Calculated properties

monoclinic Bi2Te2O (space group C2/m, No. 12) by HSE06+D3(BJ) → theoretical energy gap 0.36 eV
orthorhombic ZnTa2O6 (space group Imm2, No. 44) by hybrid DFT (HSE06) → theoretical energy gap 4.48 eV; vs measured: ZnTa2O6 (Pbcn): band gap = 4.36 eV
TiTaZnC, thin (11-20)-oriented layer, about 9 Å thick (on the ordered crystal's own axes), with Al for the outermost Ti by HSE12s+SOC → theoretical energy gap 0.00 eV
YPt2Cu (space group I4/mmm) by MS-PBEl → theoretical energy gap 0.00 eV
PdZn5 (space group Amm2), (010) surface, 7.0 Å film by hybrid DFT (HSE06) → theoretical energy gap 0.00 eV
rhombohedral CaMgSbI (space group R-3m, No. 166) by PBEsol+D3 → theoretical energy gap 1.61 eV
MnAlTe4 (space group P2/m), sheet, 1 layer by hybrid DFT (HSE06) → theoretical energy gap 0.00 eV
YbIn3, thin (111)-oriented layer, about 8 Å thick by hybrid DFT (HSE06) → theoretical energy gap 0.00 eV
orthorhombic Ga3Al2P4Sb (space group Imm2, No. 44) by BLYP → theoretical energy gap 0.96 eV
tetragonal MoCo3Al2 (space group P4/mmm, No. 123) by rVV10 → theoretical energy gap 0.00 eV
PtSi, thin (110)-oriented layer, about 8 Å thick, with Ge for the outermost Si by HISS → theoretical energy gap 0.00 eV
monoclinic CdAs4 (space group P21/c, No. 14) by BEEF-vdW → theoretical energy gap 0.00 eV